[r²SCAN] CaFe2SiN4 in Pmn21: net magnetization = 0.00 μB per atom
[r²SCAN+rVV10] AlFeO4Tl2 in I-4, tetragonal: net magnetization = 0.00 μB per atom
[HSEsol] spinel MgSe4Tm2 (remark: 4f moments left out): net magnetization = 0.00 μB per atom
[r²SCAN] Co3IrTa in Cmmm, orthorhombic: net magnetization = 0.79 μB per atom